First-principles data

## thermal ALD of NiAl on Al/Ni-terminated NiAl(110) from NiCp(NO), then AlCl3, then H2, doses: 10 Pa for 2 s then 100 Pa for 10 s then 100 Pa for 10 s, with 5 s purges
a mean-field microkinetic model on optB88-vdW//rev-vdW-DF2 (worse than guessing on published processes) results
remark: this model missed its lab check; the model has no sink for the precursor's carbon, so any that stays limits growth; saturation is unsure, as dense layers rebuild the surface; no growth of NiAl, with solid Al2O3 favoured; that may be false, as this functional puts deposition too far uphill; not yet steady
net number of Al atoms deposited per unit area per cycle at 400 °C: 0.00 atoms/nm²
net number of Ni atoms deposited per unit area per cycle at 400 °C: 0.00 atoms/nm²